DFT results

Within DFT (PBEsol), NaGa2 (I4/mmm) is found to have a wavenumber of the lowest-lying optical phonon at the Brillouin zone centre (negative if imaginary) of 80.03 cm^-1.
B1 LiCl ((110) biaxial strain, ε = +1%) was studied in DFT (PBEsol), where its wavenumber of the lowest-lying optical phonon at the Brillouin zone centre (negative if imaginary) equals 186.7 cm^-1, its relative permittivity εr (electronic contribution, averaged over directions) equals 3.062 and its n_avg (long-wavelength limit, mean over directions) equals 1.750. When unstrained LiCl (Fm-3m) is measured, the refractive index is 1.662 (at 589 nm, 298 K). When unstrained LiCl (rocksalt, Fm-3m) is measured, the electronic permittivity is 2.7 (long-wavelength electronic).
Within PET-MAD-S 1.6 (machine-learned potential), B2AlP2As (P3m1) (uniaxially strained by +1.2% along [0001]) is found to have a wavenumber of the lowest-lying optical phonon at the Brillouin zone centre (negative if imaginary) of 111.8 cm^-1.
Mg6As3P (R-3m) was studied in PET-MAD-S 1.6 (machine-learned potential), where its wavenumber of the lowest-lying optical phonon at the Brillouin zone centre (negative if imaginary) equals -39.86 cm^-1.
Within DFT (PBE), Ge3Si3N8 (P-6) ((0001) biaxial strain, ε = -2%) is found to have a wavenumber of the lowest-lying optical phonon at the Brillouin zone centre (negative if imaginary) of 128.6 cm^-1.
Within SevenNet-0 (machine-learned potential), MoWRh3Co3 (P-4m2) is found to have a wavenumber of the lowest-lying optical phonon at the Brillouin zone centre (negative if imaginary) of 71.05 cm^-1.
hexagonal close-packed Mg (at a pressure of 2 GPa) was studied in SCAN, where its wavenumber of the lowest-lying optical phonon at the Brillouin zone centre (negative if imaginary) equals 137.0 cm^-1.
SrCaHf2O6 (P4/mmm) was studied in SevenNet-l3i5 (machine-learned potential), where its wavenumber of the lowest-lying optical phonon at the Brillouin zone centre (negative if imaginary) equals -179.5 cm^-1.
An isolated sheet of MoSe2 (+2.4% in-plane uniaxial strain perpendicular to the shortest lattice vector) was studied in PET-OMat-S (machine-learned potential), where its wavenumber of the lowest-lying optical phonon at the Brillouin zone centre (negative if imaginary) equals 159.9 cm^-1.
Within DFT (PBE), MgGeN2 (R3m) ((0001) biaxial strain, ε = -2%) is found to have a wavenumber of the lowest-lying optical phonon at the Brillouin zone centre (negative if imaginary) of 148.0 cm^-1.
PbZnS2 (R-3m) was studied in MACE-MPA-0 (machine-learned potential), where its wavenumber of the lowest-lying optical phonon at the Brillouin zone centre (negative if imaginary) equals -49.64 cm^-1.
beta-GaN (uniaxially strained by +3% along [111]) was studied in DFT (PBE), where its wavenumber of the lowest-lying optical phonon at the Brillouin zone centre (negative if imaginary) equals 477.5 cm^-1 and its relative permittivity εr (electronic contribution, averaged over directions) equals 6.391. In experiments on unstrained GaN (zinc blende, F-43m), the electronic permittivity is 5.35 (single crystal, 300 K).
Within DFT (PBE), Ge3Si (P3m1) (-1.5% uniaxial strain along [0001], other dimensions held) is found to have a wavenumber of the lowest-lying optical phonon at the Brillouin zone centre (negative if imaginary) of 56.90 cm^-1.
Within GFN1-xTB (tight binding), Ge4C (C2/m) is found to have a wavenumber of the lowest-lying optical phonon at the Brillouin zone centre (negative if imaginary) of 51.33 cm^-1.
HfTi3O8 (Immm) ((001) biaxial strain, ε = +0.75%) was studied in DFT (PBEsol), where its wavenumber of the lowest-lying optical phonon at the Brillouin zone centre (negative if imaginary) equals -93.99 cm^-1, its relative permittivity εr (electronic contribution, averaged over directions) equals 7.083 and its n_avg (long-wavelength limit, mean over directions) equals 2.662.
Within DFT (r2SCAN), AgCoO2 (R-3m) (uniaxially strained by +0.75% along [0001]) is found to have a wavenumber of the lowest-lying optical phonon at the Brillouin zone centre (negative if imaginary) of 87.33 cm^-1.